Computed values

Crystal  Symmetry  measured  Theory  Remark  Result
hexagonal Zr$_{3}$Nb$_{2}$Ir$_{3}$  P6$_{3}$/mcm, no. 193  -  r2SCAN  -  computed band gap 0.00 eV
orthorhombic KEr$_{2}$Cu$_{3}$Se$_{5}$  Cmcm, no. 63  -  HSE06  4f levels left out  computed band gap 1.95 eV
trigonal CsTlThBr$_{6}$  P-31c, no. 163  -  r2SCAN+rVV10  -  volume 41.2 Å3/atom
rhombohedral K$_{3}$VBr$_{6}$  R-3c, no. 167  -  r2SCAN+U+rVV10  -  energy separation to the next valence band of the same spin 0.00 eV
monoclinic Sc$_{3}$ZnGa$_{3}$  C2/m, no. 12  -  r2SCAN  -  mean Sc Bader volume 12.6 Å^3; mean Zn Bader volume 18.6 Å^3; mean Ga Bader volume 25.1 Å^3
Y2Pd3Ge2  C2/m  -  r2SCAN  -  elastic constant C$_{46}$ 1.0 GPa
monoclinic Li$_{2}$MnSnS$_{4}$  Pc, no. 7  density 2.981 g/cm³ (β, monoclinic, calculated from X-ray cell)  r2SCAN  -  shear modulus of elasticity 16.5 GPa; Young's modulus E 43.5 GPa; Poisson's ratio (μ) 0.31; density ρ 2.96 g/cc; bulk modulus (K) 38.9 GPa; A$_{U}$ 0.13
triclinic AgRhF$_{6}$  P-1, no. 2  -  r2SCAN  -  magnetisation μ$_{0M}$ 0.22 T
orthorhombic Cr$_{2}$ZrSbO$_{8}$  Cmmm, no. 65  -  r2SCAN+U  metallic, and in good metals electrons carry most of the heat  bulk modulus divided by modulus of rigidity 2.07; longitudinal sound velocity 8.00 km/s; v$_{t}$ 4.34 km/s; average speed of sound 4.84 km/s; Debye temperature T$_{D}$ 648 K; κ$_{ph}$,min 1.9 W m⁻¹ K⁻¹
Hf6Ni7Ga16  Fm-3m  -  r2SCAN  -  shortest Ni–Ga bond length 2.44 Å; shortest Hf–Ga bond length 2.76 Å
rhombohedral TlPd$_{2}$S$_{3}$  R-3m, no. 166  -  r2SCAN  -  EFG tensor eigenvalue V$_{zz}$ for Tl -14.9 ×10²¹ V/m²; Tl quadrupolar asymmetry parameter η$_{Q}$ 0.00; EFG tensor eigenvalue V$_{zz}$ for S -3.47 ×10²¹ V/m²; S quadrupolar asymmetry parameter η$_{Q}$ 0.33; unsigned quadrupole coupling constant (QCC) of S 5.82 MHz; highest ν$_{NQR}$(S) 2.96 MHz
rhombohedral LaB$_{2}$C  R-3m, no. 166  -  r2SCAN  -  spectral reflectance R(λ) at 450 nm 37 %; spectral reflectance R(λ) at 550 nm 40 %; spectral reflectance R(λ) at 633 nm 41 %; spectral reflectance R(λ) at 650 nm 41 %
Y2MnFe  R3m  -  r2SCAN+rVV10  -  local magnetic moment on Mn 2.54 μB; local magnetic moment on Fe -1.99 μB
K2BaUSe4  P2/m  -  r2SCAN+rVV10  -  formation energy relative to the convex hull 32 meV atom⁻¹; crystal binding energy relative to isolated atoms 4.38 eV/atom; density ρ 4.91 g/cc
monoclinic Pd$_{8}$SnTe$_{2}$  C2/m, no. 12  -  r2SCAN  -  (ρλ)_max (worst transport axis) 28.2 ×10⁻¹⁶ Ω m²
trigonal Tl$_{3}$SnV$_{2}$F$_{9}$  P-3m1, no. 164  -  r2SCAN+U  -  electron effective mass m$_{n}$* (density of states) 2.3 m_0; effective density of states in the conduction band at 300 K 8.7e+19 per cm³; energy of the next same-spin conduction band above the lowest conduction band 0.05 eV; DOS effective mass m*$_{DOS}$ (holes) 44 m_0; N$_{v}$ at 300 K 7.4e+21 per cm³; energy separation to the next valence band of the same spin 0.00 eV
orthorhombic LaY  Pmmn, no. 59  -  r2SCAN  -  volume 35.4 Å3/atom
Am3Bi  P63/mmc  -  r2SCAN+rVV10  -  DOS at E$_{F}$ with SOC 1.28 per eV per atom
cubic Ca$_{3}$Rh$_{4}$Ga$_{4}$  I-43m, no. 217  -  r2SCAN  -  interband contribution to ε$_{2}$ at 3 eV 8.7; interband contribution to ε$_{2}$ at 5 eV 5.9
orthorhombic AgAu$_{2}$PS$_{4}$  I222, no. 23  -  r2SCAN+rVV10  -  Ag 4d orbital occupancy per atom 9.9; silver 4d band centre (filled states only, valence band top at zero) -3.35 eV; Au 5d orbital occupancy per atom 9.6; gold 5d band centre (filled states only, valence band top at zero) -3.40 eV; P 3p orbital occupancy per atom 2.8; S 3p orbital occupancy per atom 4.5
Au3Zn8  C2/m  -  r2SCAN  -  spectral reflectance R(λ) at 450 nm 73 %; spectral reflectance R(λ) at 550 nm 78 %; spectral reflectance R(λ) at 633 nm 79 %; spectral reflectance R(λ) at 650 nm 79 %
orthorhombic Ag$_{3}$AsS$_{4}$  Pmn2$_{1}$, no. 31  -  r2SCAN  -  hole effective mass along a 0.52 m_0; m$_{h}$* along b 1.7 m_0; hole mass parallel to the c-axis 3.0 m_0
orthorhombic Ta$_{3}$Nb$_{2}$Al  Cmmm, no. 65  -  r2SCAN  -  ΔH$_{f}$ -0.11 eV/atom
monoclinic Zr$_{3}$Ti$_{2}$Al$_{4}$  C2/m, no. 12  -  r2SCAN  -  (ρλ)_max (worst transport axis) 57.8 ×10⁻¹⁶ Ω m²
tetragonal FePdPt$_{4}$P  P4/mmm, no. 123  -  r2SCAN  -  volume 14.9 Å3/atom
monoclinic Li$_{4}$Co$_{3}$Fe(PO$_{4}$)$_{4}$  Pm, no. 6  -  r2SCAN+U  -  Co 3d orbital occupancy per atom 7.2; cobalt 3d band centre (filled states only, valence band top at zero) -3.45 eV; Fe 3d orbital occupancy per atom 6.2; iron 3d band centre (filled states only, valence band top at zero) -3.18 eV; P 3p orbital occupancy per atom 1.1; phosphorus 3p band centre (filled states only, valence band top at zero) -6.98 eV
Na2VO(P2O7)  P4bm  -  r2SCAN+U  -  band gap pressure coefficient 1.3 meV/GPa; computed volume deformation potential of the band gap a$_{V}$ -0.06 eV; computed rate of change of the minimum vertical gap with the natural logarithm of volume -0.06 eV; logarithmic volume derivative of the magnetic moment 0.15; bulk modulus (K) 49.6 GPa
monoclinic Y$_{3}$CoPd  C2/m, no. 12  -  r2SCAN  -  magnetic moment 0.00 μB/atom
rhombohedral Ca$_{3}$Bi$_{2}$Te$_{6}$  R-3m, no. 166  -  r2SCAN+rVV10  -  bulk modulus divided by modulus of rigidity 1.58; longitudinal sound velocity 3.26 km/s; v$_{t}$ 1.91 km/s; average speed of sound 2.12 km/s; Debye temperature T$_{D}$ 196 K; κ$_{ph}$,min 0.38 W m⁻¹ K⁻¹
orthorhombic CuPtAsS$_{2}$  Cmc2$_{1}$, no. 36  -  r2SCAN  -  ΔH$_{f}$ -0.48 eV/atom
triclinic Fe$_{4}$Ni$_{5}$Rh$_{2}$  P-1, no. 2  -  r2SCAN  -  computed band gap 0.00 eV
Tl2Sr2NpO6  C2/m  -  r2SCAN  -  formation energy relative to the convex hull 85 meV atom⁻¹; crystal binding energy relative to isolated atoms 5.14 eV/atom; density ρ 7.08 g/cc; ΔH$_{f}$ (incl. SOC) -2.482 eV/atom